Simulation summary

Formula & Symmetry & Theory & Density of electronic states g(E) within roughly 0.4 eV on either side of the Fermi level [states/eV per atom] & Hill-averaged shear modulus G$_H$ [GPa] & Polycrystalline Young's modulus (Hill) [GPa] & C11 [GPa] & C12 [GPa] & C44 [GPa] \\
\hline
Zr$_4$CuLiS$_8$ & F$\bar{4}$3m & GFN1-xTB (tight binding) & 0.826 & 21.37 & 58.23 & 92.95 & 59.42 & 25.13 \\